First-principles data

DD-RSH-CAM predicts that La3Tl3S3TeSe2 [Cm] has a calculated band gap of 2.56 eV.

GLLB-SC predicts that KBiO2 [C2/c, #15] (+1% (010) biaxial strain) has a calculated band gap of 3.55 eV.

WC predicts that ordered ZrCuGe0.5Si0.5Sb [P-4m2, #115] has a calculated band gap of 0.00 eV.

DFT-HSE06 predicts that Ba2H3Br [P-3m1, #164] ([11-20]–[1-100] shear strain: +1.5%) has a calculated band gap of 3.09 eV.

DFT-HSE06 predicts that Ca2PdCuN2 [Pmmm, #47] has a calculated band gap of 0.00 eV.

DFT-HSE06 predicts that ordered Si0.75Ge0.25O2 [R-3, #148] has a calculated band gap of 4.92 eV.

DSH predicts that ordered CaAs0.25P2.75 [P1, #1] (-2% (100) biaxial strain) has a calculated band gap of 1.90 eV.

DFT-HSE06 gives Ba2LaRuO6 [R-3, #148] ((0001)-plane biaxial strain: +1.5%, cell clamped out of plane) (remark: not the ground state) a calculated band gap of 2.25 eV.

DFT-HSE06 gives V3Pd2 [I4/mmm, #139] (fixed V3Au2 cell) a calculated band gap of 0.00 eV.

AM05 gives BeAg2PbSe4 [I-4] (on the lattice of BeAg2GeSe4) a calculated band gap of 0.00 eV.

DFT-PBEsol predicts that LaYGaGe [C2, #5] has a calculated band gap of 0.00 eV.

HISS predicts that TiNb2Mo3 [P4/mmm] has a calculated band gap of 0.00 eV.

TASK gives CaBi2ZrO6 [R3, #146] (under 6 GPa) a calculated band gap of 4.41 eV.

vdW-DF-cx predicts that Ta2O5 [Pmmn] has a calculated band gap of 2.36 eV. In the lab, Ta2O5 (phase not stated) shows a band gap of 4.2 eV (300 K).

SCAN0 gives hawleyite (CdS) a calculated band gap of 2.98 eV. Measurements on CdS (F-43m) find a band gap of 2.41 eV (cubic).

HSE03+SOC gives Ru2Cu [I4/mmm, #139] a calculated band gap of 0.00 eV.

HSE06+D3(BJ) gives SiSbH [P3m1, #156] a calculated band gap of 2.01 eV.

HSE12s predicts that rhombohedral KNbO3 [R3m] (+1% biaxial strain in the (11-20) plane) has a calculated band gap of 3.90 eV.

GW (G₀W₀@HSE06) gives Rb2AuAs [Cmcm, #63] a calculated band gap of 1.97 eV.

DFT-HSE06 gives TaNbVN3 [P-6, #174] a calculated band gap of 0.00 eV.

DFT-HSE06 predicts that AgTi4 [I4/mmm] (on the lattice of AgAl4) has a calculated band gap of 0.00 eV.

rev-vdW-DF2 gives ordered Ta0.5Nb0.5PtAu4 [C2/m, #12] a calculated band gap of 0.00 eV.

DFT (LDA) predicts that YGaO2Te [P4mm] has a calculated band gap of 0.00 eV.

HISS predicts that Sn3Ge4C [P3m1] has a calculated band gap of 0.00 eV.